Computed values

LiAgF in P2/m, 1 + 1 superlattice
functional: GGA-PBEsol
average nearest-neighbor distance around Ag (CN = 3): 2.751 Å
average nearest-neighbor distance around Li (CN = 3): 1.819 Å